DFT results

compound  case  method  remark  initial-state contribution to the substrate-referenced oxygen 1s binding-energy shift [eV]
amorphous HfO$_2$ surface with F at an areal density of 6.7 atoms/nm²  surface O atom (bonded to O and 3 Hf; 3.6 Å below the adsorbate-free surface's top heavy atom; one of 2 alike) beside reacted XeF2 (split into Xe (with no bond to the surface) and 2 × F (on Hf)), coverage 0.84 per nm²  r²SCAN ΔSCF on r²SCAN+rVV10 geometries  its lab check passed, but had no case like this; one small patch, and a learned potential made the glass; the surface is metastable, as it has a lower form; other products may be lower  2.67